{"compound": "FeNb2S6", "space_group": "Cm, monoclinic", "method": "HSE06+D3", "computed minimum vertical band gap [eV]": 1.880}